{"formula": "monoclinic Cu2Ga2Te3Se", "sg": "C2, no. 5", "xc": "r²SCAN", "rms displacement along one axis (Te, 0 K) [pm]": 3.8, "rms displacement along one axis (Te, 300 K) [pm]": 9.7}
{"formula": "monoclinic AgInTeSe", "sg": "Cc, no. 9", "xc": "r²SCAN", "rms displacement along one axis (Se, 0 K) [pm]": 4.7, "rms displacement along one axis (Se, 300 K) [pm]": 14.1, "rms displacement along one axis (Ag, 0 K) [pm]": 5.7, "rms displacement along one axis (Ag, 300 K) [pm]": 19.9, "rms displacement along one axis (In, 0 K) [pm]": 4.5, "rms displacement along one axis (In, 300 K) [pm]": 13.7}
{"formula": "triclinic AgAlSi3O8", "sg": "P-1, no. 2", "xc": "r²SCAN", "rms displacement along one axis (O, 0 K) [pm]": 6.2, "rms displacement along one axis (O, 300 K) [pm]": 11.8, "rms displacement along one axis (Al, 0 K) [pm]": 4.5, "rms displacement along one axis (Al, 300 K) [pm]": 8.4, "rms displacement along one axis (Si, 0 K) [pm]": 4.3, "rms displacement along one axis (Si, 300 K) [pm]": 8.2}
{"formula": "Ag2InAlTe4", "sg": "I-4", "xc": "r²SCAN", "rms displacement along one axis (Al, 0 K) [pm]": 5.5, "rms displacement along one axis (Al, 300 K) [pm]": 12.2, "rms displacement along one axis (Ag, 0 K) [pm]": 5.4, "rms displacement along one axis (Ag, 300 K) [pm]": 18.1, "rms displacement along one axis (In, 0 K) [pm]": 4.4, "rms displacement along one axis (In, 300 K) [pm]": 13.1}
{"formula": "diamond cubic Si", "sg": "Fd-3m", "xc": "r²SCAN", "rms displacement along one axis (Si, 0 K) [pm]": 4.8, "rms displacement along one axis (Si, 300 K) [pm]": 7.7}
{"formula": "BaAg2SnS4", "sg": "I222", "xc": "r²SCAN", "rms displacement along one axis (Ba, 0 K) [pm]": 4.4, "rms displacement along one axis (Ba, 300 K) [pm]": 12.2}
{"formula": "monoclinic Ba2MgB2S6", "sg": "C2/m, no. 12", "xc": "r²SCAN", "rms displacement along one axis (Ba, 0 K) [pm]": 4.3, "rms displacement along one axis (Ba, 300 K) [pm]": 11.6}
{"formula": "CuAu-I-type GaSb0.5As0.5", "xc": "r²SCAN", "rms displacement along one axis (Ga, 0 K) [pm]": 4.4, "rms displacement along one axis (Ga, 300 K) [pm]": 9.9, "rms displacement along one axis (As, 0 K) [pm]": 4.1, "rms displacement along one axis (As, 300 K) [pm]": 9.0, "rms displacement along one axis (Sb, 0 K) [pm]": 3.7, "rms displacement along one axis (Sb, 300 K) [pm]": 9.1}
{"formula": "chalcopyrite-type ZnSnP2", "xc": "r²SCAN", "rms displacement along one axis (P, 0 K) [pm]": 4.8, "rms displacement along one axis (P, 300 K) [pm]": 8.6, "rms displacement along one axis (Zn, 0 K) [pm]": 4.7, "rms displacement along one axis (Zn, 300 K) [pm]": 9.9, "rms displacement along one axis (Sn, 0 K) [pm]": 3.7, "rms displacement along one axis (Sn, 300 K) [pm]": 8.5}
{"formula": "monoclinic Dy2O3", "sg": "C2/m", "xc": "r²SCAN", "rms displacement along one axis (O, 0 K) [pm]": 5.6, "rms displacement along one axis (O, 300 K) [pm]": 8.3, "rms displacement along one axis (Dy, 0 K) [pm]": 3.0, "rms displacement along one axis (Dy, 300 K) [pm]": 6.8}
{"formula": "zinc blende AlSb", "xc": "r²SCAN", "rms displacement along one axis (Al, 0 K) [pm]": 5.4, "rms displacement along one axis (Al, 300 K) [pm]": 10.6, "rms displacement along one axis (Sb, 0 K) [pm]": 4.0, "rms displacement along one axis (Sb, 300 K) [pm]": 10.0}
{"formula": "monoclinic Mg(HSeO3)2", "sg": "P2_1/c, no. 14", "xc": "r²SCAN", "rms displacement along one axis (Se, 0 K) [pm]": 4.2, "rms displacement along one axis (Se, 300 K) [pm]": 9.6}
{"formula": "RaGaSiH", "sg": "P3m1", "xc": "r²SCAN", "rms displacement along one axis (H, 0 K) [pm]": 13.3, "rms displacement along one axis (H, 300 K) [pm]": 15.2, "rms displacement along one axis (Si, 0 K) [pm]": 5.4, "rms displacement along one axis (Si, 300 K) [pm]": 9.5, "rms displacement along one axis (Ga, 0 K) [pm]": 4.4, "rms displacement along one axis (Ga, 300 K) [pm]": 9.2}
{"formula": "orthorhombic BaSrZnP2 (barium strontium zinc phosphide)", "sg": "Cmc2_1, no. 36", "xc": "r²SCAN", "rms displacement along one axis (P, 0 K) [pm]": 5.2, "rms displacement along one axis (P, 300 K) [pm]": 9.3, "rms displacement along one axis (Zn, 0 K) [pm]": 5.0, "rms displacement along one axis (Zn, 300 K) [pm]": 11.4, "rms displacement along one axis (Sr, 0 K) [pm]": 4.2, "rms displacement along one axis (Sr, 300 K) [pm]": 9.4}
{"formula": "beta-Zr2N2S", "xc": "r²SCAN", "rms displacement along one axis (N, 0 K) [pm]": 5.1, "rms displacement along one axis (N, 300 K) [pm]": 6.7, "rms displacement along one axis (S, 0 K) [pm]": 4.7, "rms displacement along one axis (S, 300 K) [pm]": 7.0, "rms displacement along one axis (Zr, 0 K) [pm]": 3.2, "rms displacement along one axis (Zr, 300 K) [pm]": 5.8}
{"formula": "cubic ordered GaSb0.125As0.875", "sg": "F-43m, no. 216", "xc": "r²SCAN", "rms displacement along one axis (Ga, 0 K) [pm]": 4.3, "rms displacement along one axis (Ga, 300 K) [pm]": 9.3, "rms displacement along one axis (As, 0 K) [pm]": 4.0, "rms displacement along one axis (As, 300 K) [pm]": 8.5, "rms displacement along one axis (Sb, 0 K) [pm]": 3.7, "rms displacement along one axis (Sb, 300 K) [pm]": 8.8}
{"formula": "tetragonal Mg3BN3", "sg": "P4/mmm, no. 123", "xc": "r²SCAN", "remark": "By 300 K the gap moves by over half of itself, which is too much for a theory of second order", "rms displacement along one axis (B, 0 K) [pm]": 5.9, "rms displacement along one axis (B, 300 K) [pm]": 8.2, "rms displacement along one axis (N, 0 K) [pm]": 5.7, "rms displacement along one axis (N, 300 K) [pm]": 8.2, "rms displacement along one axis (Mg, 0 K) [pm]": 5.2, "rms displacement along one axis (Mg, 300 K) [pm]": 7.9}
{"formula": "tetragonal BeCdGe2As4", "sg": "I-4, no. 82", "xc": "r²SCAN", "rms displacement along one axis (Be, 0 K) [pm]": 7.1, "rms displacement along one axis (Be, 300 K) [pm]": 10.5, "rms displacement along one axis (Ge, 0 K) [pm]": 4.1, "rms displacement along one axis (Ge, 300 K) [pm]": 8.7, "rms displacement along one axis (As, 0 K) [pm]": 4.1, "rms displacement along one axis (As, 300 K) [pm]": 8.8}
{"formula": "B1 MgSe", "xc": "r²SCAN", "rms displacement along one axis (Mg, 0 K) [pm]": 6.2, "rms displacement along one axis (Mg, 300 K) [pm]": 10.8, "rms displacement along one axis (Se, 0 K) [pm]": 4.3, "rms displacement along one axis (Se, 300 K) [pm]": 9.1}
{"formula": "tetragonal AgCuCdSiTe4", "sg": "I-4, no. 82", "xc": "r²SCAN", "rms displacement along one axis (Cd, 0 K) [pm]": 4.8, "rms displacement along one axis (Cd, 300 K) [pm]": 14.6, "rms displacement along one axis (Te, 0 K) [pm]": 4.1, "rms displacement along one axis (Te, 300 K) [pm]": 11.9}
{"formula": "calciotantite (CaTa4O11)", "xc": "r²SCAN", "rms displacement along one axis (O, 0 K) [pm]": 5.5, "rms displacement along one axis (O, 300 K) [pm]": 8.2, "rms displacement along one axis (Ca, 0 K) [pm]": 5.1, "rms displacement along one axis (Ca, 300 K) [pm]": 9.0, "rms displacement along one axis (Ta, 0 K) [pm]": 2.7, "rms displacement along one axis (Ta, 300 K) [pm]": 6.1}
{"formula": "Na2BeGeCl6", "sg": "R3", "xc": "r²SCAN", "rms displacement along one axis (Be, 0 K) [pm]": 7.9, "rms displacement along one axis (Be, 300 K) [pm]": 16.0, "rms displacement along one axis (Na, 0 K) [pm]": 7.9, "rms displacement along one axis (Na, 300 K) [pm]": 17.8, "rms displacement along one axis (Cl, 0 K) [pm]": 7.0, "rms displacement along one axis (Cl, 300 K) [pm]": 18.0}
{"formula": "CuPt-ordered In0.5Ga0.5P", "xc": "r²SCAN", "rms displacement along one axis (P, 0 K) [pm]": 4.8, "rms displacement along one axis (P, 300 K) [pm]": 8.8, "rms displacement along one axis (Ga, 0 K) [pm]": 4.3, "rms displacement along one axis (Ga, 300 K) [pm]": 9.2, "rms displacement along one axis (In, 0 K) [pm]": 4.0, "rms displacement along one axis (In, 300 K) [pm]": 9.6}
{"formula": "Zn4SeS3", "sg": "P-43m", "xc": "r²SCAN", "rms displacement along one axis (S, 0 K) [pm]": 4.9, "rms displacement along one axis (S, 300 K) [pm]": 8.9, "rms displacement along one axis (Zn, 0 K) [pm]": 4.7, "rms displacement along one axis (Zn, 300 K) [pm]": 10.2, "rms displacement along one axis (Se, 0 K) [pm]": 4.1, "rms displacement along one axis (Se, 300 K) [pm]": 8.9}
{"formula": "orthorhombic ZnSiN2", "sg": "Pna2_1, no. 33", "xc": "r²SCAN", "rms displacement along one axis (N, 0 K) [pm]": 4.7, "rms displacement along one axis (N, 300 K) [pm]": 5.9, "rms displacement along one axis (Si, 0 K) [pm]": 3.8, "rms displacement along one axis (Si, 300 K) [pm]": 5.1, "rms displacement along one axis (Zn, 0 K) [pm]": 3.9, "rms displacement along one axis (Zn, 300 K) [pm]": 6.6}
{"formula": "delafossite CuGaO2", "sg": "R-3m", "xc": "r²SCAN", "rms displacement along one axis (O, 0 K) [pm]": 4.9, "rms displacement along one axis (O, 300 K) [pm]": 6.9, "rms displacement along one axis (Cu, 0 K) [pm]": 4.7, "rms displacement along one axis (Cu, 300 K) [pm]": 9.9, "rms displacement along one axis (Ga, 0 K) [pm]": 3.5, "rms displacement along one axis (Ga, 300 K) [pm]": 6.3}
{"formula": "wurtzite MgTe", "sg": "P63mc", "xc": "r²SCAN", "rms displacement along one axis (Mg, 0 K) [pm]": 6.4, "rms displacement along one axis (Mg, 300 K) [pm]": 14.2, "rms displacement along one axis (Te, 0 K) [pm]": 4.4, "rms displacement along one axis (Te, 300 K) [pm]": 13.1}
{"formula": "orthorhombic AgCu2PS4", "sg": "Pmn2_1, no. 31", "xc": "r²SCAN", "rms displacement along one axis (P, 0 K) [pm]": 4.6, "rms displacement along one axis (P, 300 K) [pm]": 8.3, "rms displacement along one axis (S, 0 K) [pm]": 5.1, "rms displacement along one axis (S, 300 K) [pm]": 9.9, "rms displacement along one axis (Cu, 0 K) [pm]": 5.4, "rms displacement along one axis (Cu, 300 K) [pm]": 12.7}
{"formula": "tetragonal Ag2ZnSnS4 (silver zinc tin sulfide)", "sg": "I-42m, no. 121", "xc": "r²SCAN", "rms displacement along one axis (S, 0 K) [pm]": 5.4, "rms displacement along one axis (S, 300 K) [pm]": 12.1, "rms displacement along one axis (Zn, 0 K) [pm]": 5.1, "rms displacement along one axis (Zn, 300 K) [pm]": 12.5, "rms displacement along one axis (Ag, 0 K) [pm]": 5.8, "rms displacement along one axis (Ag, 300 K) [pm]": 19.0}
{"formula": "MgSc2Te4", "sg": "Fd-3m", "xc": "r²SCAN", "rms displacement along one axis (Mg, 0 K) [pm]": 6.2, "rms displacement along one axis (Mg, 300 K) [pm]": 12.2, "rms displacement along one axis (Sc, 0 K) [pm]": 5.1, "rms displacement along one axis (Sc, 300 K) [pm]": 11.5, "rms displacement along one axis (Te, 0 K) [pm]": 4.1, "rms displacement along one axis (Te, 300 K) [pm]": 10.9}
{"formula": "tetragonal CuAl3As2Se2", "sg": "P-4m2, no. 115", "xc": "r²SCAN", "rms displacement along one axis (Al, 0 K) [pm]": 5.2, "rms displacement along one axis (Al, 300 K) [pm]": 9.2, "rms displacement along one axis (Cu, 0 K) [pm]": 5.4, "rms displacement along one axis (Cu, 300 K) [pm]": 13.1, "rms displacement along one axis (As, 0 K) [pm]": 4.1, "rms displacement along one axis (As, 300 K) [pm]": 8.5}
{"formula": "rhombohedral Al4C3", "sg": "R-3m", "xc": "r²SCAN", "rms displacement along one axis (C, 0 K) [pm]": 5.1, "rms displacement along one axis (C, 300 K) [pm]": 6.3, "rms displacement along one axis (Al, 0 K) [pm]": 4.6, "rms displacement along one axis (Al, 300 K) [pm]": 6.4}